DFT results

r²SCAN run on tetragonal Sr2MnO2Cl2 (I4/mmm), -0.8% uniaxial strain along [001] finished: calculated band gap Eg = 0.18 eV
r2SCAN-L run on tetragonal Y2TiMoO8 (I-4) finished: average volume per atom = 12.1 Å3/atom
HSE06 run on monoclinic Y2Ge2O7 (C2/m) finished: d_min(Ge–first shell) = 1.745 Å, first-shell Ge bond distance (max.) = 1.749 Å
PBEsol run on rhombohedral BeCd3S2Se2 (R3m), +0.5% biaxial strain in the (10-10) plane (remark: doubtful) finished: one-third of the trace of the high-frequency dielectric tensor = 6.790, zero-frequency electronic refractive index (directional average) = 2.606
MACE-MPA-0 (machine-learned potential) run on Hg2Zn2SeTe3 (P-4m2) finished: polycrystalline shear modulus in the Voigt-Reuss-Hill approximation = 16.54 GPa, Young's modulus E in the Hill approximation = 43.79 GPa, elastic stiffness coefficient c11 = 68.33 GPa, elastic stiffness coefficient c12 = 21.20 GPa, elastic stiffness coefficient c13 = 35.20 GPa, elastic stiffness coefficient c33 = 53.61 GPa
PBEsol run on tetragonal W3Mo5 (P4/mmm) (remark: doubtful) finished: DOS within ~0.2 eV of EF = 0.498 states/eV per atom
PBEsol run on monoclinic Cs2ScBiTe4 (P2/m) finished: ΘD (elastic) = 168.6 K
Stillinger-Weber (force field) run on orthorhombic Cd3Hg2S4Te (Imm2), +3% biaxial strain in the (100) plane, other dimensions held finished: lowest Γ-point phonon frequency excluding acoustic modes (imaginary reported as negative) = 43.07 1/cm